formula; system; method; remark; ⁷¹Ga quadrupolar coupling constant C_Q [MHz]; electric-field-gradient (EFG) asymmetry η
InGaZnO4 in the amorphous phase; "Ga atom (neighbours O at 1.79, 1.85, 1.88 and 1.92 Å; nearest metal Ga at 3.09 Å; 2.33 Å from the defect) at interstitial H (charge +1; as a hydroxyl; nearest metals Zn at 2.2 Å, Ga at 2.3 Å, In at 2.4 Å, In at 2.6 Å and Zn at 2.7 Å)"; HSE06 on r2SCAN geometries; "such values missed their lab check; a learned potential made the glass; the sign means little, as η is near 1"; 21.1; 0.94